Computed values

According to rev-vdW-DF2, ordered In0.5Al0.5Sb [R3m] (remark: without LO-TO splitting) has a highest phonon wavenumber at q = 0 (without LO–TO splitting) of 297 cm-1.
At the HSE06+D3(BJ) level, oxammite (C2H10N2O5) (remark: without LO-TO splitting) shows a highest phonon wavenumber at q = 0 (without LO–TO splitting) of 3448 cm-1.
According to PET-OMat-S (machine-learned potential), CaZrSeO6 [P312] (remark: without LO-TO splitting) has a highest phonon wavenumber at q = 0 (without LO–TO splitting) of 657 cm-1.
At the PET-OMat-S (machine-learned potential) level, Ta3Nb2WC6 [P3m1] (remark: without LO-TO splitting) shows a highest phonon wavenumber at q = 0 (without LO–TO splitting) of 663 cm-1.
According to PET-OMat-S (machine-learned potential), Co6AlGaSi4 [P6/mmm] (remark: without LO-TO splitting) has a highest phonon wavenumber at q = 0 (without LO–TO splitting) of 470 cm-1.
At the PBEsol level, RbK3I4 [Cmmm] (remark: without LO-TO splitting) shows a highest phonon wavenumber at q = 0 (without LO–TO splitting) of 121 cm-1.
According to PET-OMat-S (machine-learned potential), BeCo2Si [P4/mmm] (remark: without LO-TO splitting) has a highest phonon wavenumber at q = 0 (without LO–TO splitting) of 486 cm-1.
At the SevenNet-l3i5 (machine-learned potential) level, CrFeH [Pmma] (remark: without LO-TO splitting) shows a highest phonon wavenumber at q = 0 (without LO–TO splitting) of 1473 cm-1.
At the EAM (force field) level, TaPd2Ni [I4/mmm] (remark: doubtful: it relaxed to a cell whose proportions differ from the given one's by over 8%; without LO-TO splitting) shows a highest phonon wavenumber at q = 0 (without LO–TO splitting) of 221 cm-1.
At the PET-MAD-S 1.6 (machine-learned potential) level, Ta2Nb2C3 [C2/m] (remark: without LO-TO splitting) shows a highest phonon wavenumber at q = 0 (without LO–TO splitting) of 647 cm-1.
According to PBEsol, Nb11Mo [Cmmm] (remark: without LO-TO splitting) has a highest phonon wavenumber at q = 0 (without LO–TO splitting) of 229 cm-1.
According to LDA, NaRuS2 [P-3m1] (remark: without LO-TO splitting) has a highest phonon wavenumber at q = 0 (without LO–TO splitting) of 323 cm-1.
According to MACE-MPA-0 (machine-learned potential), NaCa3Ta2O9 [P-3m1] (remark: without LO-TO splitting) has a highest phonon wavenumber at q = 0 (without LO–TO splitting) of 851 cm-1.
At the PBEsol level, Hf3PdO [Cmcm] (remark: without LO-TO splitting) shows a highest phonon wavenumber at q = 0 (without LO–TO splitting) of 435 cm-1.
At the PBEsol level, Hf2TaTiCr8 [P-4m2] (remark: without LO-TO splitting) shows a highest phonon wavenumber at q = 0 (without LO–TO splitting) of 394 cm-1.
At the PBEsol level, Ir3Ge [Fm-3m] (remark: without LO-TO splitting) shows a highest phonon wavenumber at q = 0 (without LO–TO splitting) of 150 cm-1.
At the MACE-MPA-0 (machine-learned potential) level, Mn7Ru [I4/mmm] (remark: not the ground state; without LO-TO splitting) shows a highest phonon wavenumber at q = 0 (without LO–TO splitting) of 169 cm-1.
According to MACE-MPA-0 (machine-learned potential), UPtCu4 [F-43m] (remark: without LO-TO splitting) has a highest phonon wavenumber at q = 0 (without LO–TO splitting) of 280 cm-1.
At the r2SCAN level, BaYO6I [P312] (remark: without LO-TO splitting) shows a highest phonon wavenumber at q = 0 (without LO–TO splitting) of 703 cm-1.
According to PET-OMat-S (machine-learned potential), Zr2ScRh3 [Immm] (remark: without LO-TO splitting) has a highest phonon wavenumber at q = 0 (without LO–TO splitting) of 264 cm-1.
According to optB88-vdW, half-Heusler YNiBi (remark: without LO-TO splitting) has a highest phonon wavenumber at q = 0 (without LO–TO splitting) of 181 cm-1.
At the SevenNet-0 (machine-learned potential) level, Ta8Nb2VMo [I4/mmm] (remark: without LO-TO splitting) shows a highest phonon wavenumber at q = 0 (without LO–TO splitting) of 151 cm-1.
According to MACE-MPA-0+D3(BJ) (machine-learned potential), VNO2Cl6 [Cmmm] (remark: without LO-TO splitting) has a highest phonon wavenumber at q = 0 (without LO–TO splitting) of 2325 cm-1.
According to PBEsol, Li4YSc3Te8 [C2/m] (remark: without LO-TO splitting) has a highest phonon wavenumber at q = 0 (without LO–TO splitting) of 321 cm-1.